Crystal, Symmetry, Case, Method, Remark, Result
Al3GaPd2Sc3, "P-6, hexagonal", -, HSE06, -, density of electronic states g(E) within roughly 0.2 eV on either side of the Fermi level 0.452 states/eV per atom
TiCo4Pt, F-43m, -, revTPSS, doubtful, density of electronic states g(E) within roughly 0.2 eV on either side of the Fermi level 1.411 states/eV per atom; spin polarization around the Fermi energy -69.81 %; maximum local spin moment 1.565 μ_B
YRuPO, P4/nmm, -0.5% biaxial strain in the (001) plane, r2SCAN+SOC, -, density of electronic states g(E) within roughly 0.2 eV on either side of the Fermi level 0.271 states/eV per atom
LiO3 (lithium ozonide), "Imm2, orthorhombic", -, MS2, -, density of electronic states g(E) within roughly 0.2 eV on either side of the Fermi level 0.191 states/eV per atom; average Fermi velocity 3.488 10⁵ m/s